According to r²SCAN, of the electrons alone, at long wavelengths, Sc(ClO2)3 (R32) has a real part of the refractive index of 1.548 and a birefringence Δn of 0.254.
At the r2SCAN level, Be2VN3 (Cmc21) shows a cell volume per atom of 8.7 Å^3/atom.
At the r2SCAN level, Na4Ga3Ge3O12Cl (P-43n) shows a mass per unit volume of 3.27 g/cc, an E_compound − E_competing phases of -11 meV atom⁻¹ and a cohesive energy of 4.61 eV per atom.
At the r2SCAN level, tetragonal IrLaSrN2 (I4mm) shows a cell volume per atom of 18.3 Å^3/atom.